PBE gives orthorhombic In$_{6}$AgNi$_{5}$ (Pmmm) (+3% shear strain between [100] and [010]) a density of states within about 0.4 eV of the Fermi level of 0.529 states/eV per atom, an energy relative to the unstrained cell of 1.688 meV/atom and a shear stress of 1.051 GPa.